According to r2SCAN, the Pb_Pd defect (site 1 of 2) in Fe5Ni2Pd2Pt (P4mm, #99) (12.5% Pb doping) has a cell length a of 2.664 Å, a c of 18.33 Å, an average bond length at the dopant site (12 nearest neighbors) of 2.772 Å and a per-atom volume change ΔV/V_0 of 1.708 %.
According to r2SCAN, Pt substituting for Ni in TiNiSb (F-43m) (1 in 8) has a cell length a of 5.952 Å, an average bond length at the dopant site (8 nearest neighbors) of 2.672 Å and a per-atom volume change ΔV/V_0 of 2.105 %.
At the HSE06 level, the Sn_Cd defect in wurtzite cadmium(II) sulfide (P6_3mc, #186) (site fraction 1/24) shows a cell length a of 4.190 Å, a c of 6.790 Å, an average bond length at the dopant site (4 nearest neighbors) of 2.759 Å and a per-atom volume change ΔV/V_0 of 1.228 %.
According to r2SCAN, the Pt_Cu defect in CuGa2Rh4Zn (P4/mmm, #123) (site fraction 1/4) has a cell length a of 4.231 Å, a c of 5.978 Å, an average bond length at the dopant site (8 nearest neighbors) of 2.613 Å and a per-atom volume change ΔV/V_0 of 1.314 %.